Simulation summary

According to r2SCAN+rVV10, sillenite Bi12GaO20 has a B_0 of 70 GPa.
At the r2SCAN+U level, CaLaCoNbO6 (space group Pc) shows a crystallographic density D_x of 5.71 g/cm^3 and an E_compound − E_competing phases of -6 meV per atom.
At the DFT-HSE06 level, monoclinic Ga4ZrO8 (space group C2/m, no. 12) shows a mean atomic volume of 11.8 Å^3/atom.
According to DFT-HSE06, Ba4Pt3O9 (space group P1) has a min[E_CB2(k) − E_CB1(k)] for k near the CBM (HSE06, up to 5 eV) of 0.02 eV.
According to HSE06 with spin-orbit coupling, spinel HgIn2S4 has a ΔE_g (smallest vertical gap minus band gap, HSE06 with SOC) of 0.24 eV and a SOC-induced band gap narrowing (HSE06) of 0.00 eV.
At the G0W0@r2SCAN (with r2SCAN's spin-orbit coupling added) level, monoclinic Zn4V2O9 (space group P21, no. 4) shows a smallest direct bandgap in single-shot GW (G₀W₀) with spin–orbit effects of 4.60 eV and a calculated energy difference between the lowest direct and fundamental quasiparticle gaps (G₀W₀ including spin–orbit coupling) of 0.02 eV.
According to DD-r2SCANH with spin-orbit coupling, orthorhombic Cd2ZnTe2Se (space group Imm2, no. 44) has a calculated E_g of 1.54 eV.
At the DFT-r2SCAN level, the (110) tetragonal Zr6Sn2O surface (space group P4/mnc, no. 128) shows a surface formation energy of 1.57 J m-2.